Crystal & Space group & Case & Method & Result \\
\hline
LaYTi₂O₆ & Pm & on the lattice of LaYSc2O6 & SCAN & D(E) averaged from about 0.2 eV below to about 0.2 eV above EF 0.151 states/eV per atom; spin polarization around the Fermi energy 99.99 %; maximum spin magnetic moment on a single atom 0.892 Bohr magnetons \\
Pt₂Si & P6₃/mmc & at 20 GPa & rSCAN & D(E) averaged from about 0.2 eV below to about 0.2 eV above EF 0.401 states/eV per atom \\
Ti2NbN3 & Immm & -1.5% uniaxial strain along [100] & PET-OMat-S (machine-learned potential) & E_strained − E_unstrained 2.371 meV atom⁻¹; uniaxial stress (tension positive) -5.027 GPa \\
W₂MoReTe₈ & Pm & at 6 GPa & r²SCAN & D(E) averaged from about 0.4 eV below to about 0.4 eV above EF 0.371 states/eV per atom \\